DFT results

With hybrid DFT (HSE06), we obtain for NaGeBO4 (I-4) a ΔEf of -2.1 eV per atom.
With DFT (r2SCAN), we obtain for the In3Ni2(01-12) surface (P-3m1) (no spin) a surface energy σ of 1.2 J/m^2.
With the study of doping limits (r2SCAN+rVV10, against HSE06's band edges), we obtain for Ba3P2 (tribarium diphosphide) (I-42d) an n-type dopability limit below the conduction-band minimum (CBM) of -0.30 eV.
Calculations on the Ga2Sr3O6(001) surface (C2/m) with the study of adsorption in HSE06+D4 (starting from r2SCAN's structures) (remark: at this coverage) yield a hydrogen adsorption energy E_ads at the HSE06-D4 level of 0.666 eV.
With DFT (r2SCAN), we obtain for tetrataenite (NiFe) a bulk modulus B of 196 GPa.
With DFT (r2SCAN), we obtain for the (311) surface of Mg2Ir5AlB2 (P4/mbm) a work function of 4.7 eV.
With DFT (r2SCAN), we obtain for Al7Ta4Zr2 (R-3m) a cell volume per atom of 17 A^3/atom.
With r2SCAN+rVV10, we obtain for Ba2SiS4 (barium orthothiosilicate) (Pnma) a computed bandgap of 3.5 eV.
Calculations on ordered Mg0.5Hg0.5S (I-42d) with r2SCAN+rVV10 yield a shear modulus of 17 GPa and a Young's modulus of 46 GPa.
With r2SCAN+rVV10, against HSE06's band edges, we obtain for a silver interstitial (Ag_i) in PdSiSe3 (C2/m) a donor energy level below the bottom of the conduction band of 0.17 eV, an acceptor ionisation energy (EA − EV) of 1.67 eV and an energy separation between the deepest defect level and the nearest band edge of 0.17 eV.
Calculations on Ag2SiTe3 (Imm2) with r2SCAN+rVV10 yield a ρ of 5.79 g/cm^3, an E_hull (compound itself excluded from the hull) of 40 meV atom⁻¹, a cohesive energy of the solid of 3.16 eV per atom and a density of states at the Fermi level of 0.12 per eV per atom.
Calculations on Cs2WF7 (C2/c) with r2SCAN+U yield a cell volume per atom of 19 A^3/atom.